Computed values

When a neutral missing Ca atom in CaMg$_{2}$Rh intermetallic in Cmcm (32-atom simulation cell, with respect to the elemental phases) is calculated with PET-OMat-S (machine-learned potential), the energy of formation is 2.18 eV.
When a neutral In-on-Pt antisite (site 5 of 5) in FePt12In3 in P4/mmm (32-atom cell) is calculated with r²SCAN, the average outward relaxation of the first-neighbor shell around the defect is 0.035 angstrom and the greatest distance moved by any host atom is 0.180 angstrom.